Task: estimate the GFN1-xTB (tight binding) result for a neutral Ge vacancy (site 2 of 5) in SnGe11 (C222) (24-atom cell).
Answer: density of electronic states g(E) within roughly 0.4 eV on either side of the Fermi level 0.333 states/eV per atom